First-principles data

Compound & Space group & Theory & Remark & Highest optical phonon frequency at Γ [cm⁻¹] \\
\hline
PbAlS$_{2}$F & #123 & LDA & without LO-TO splitting & 503 \\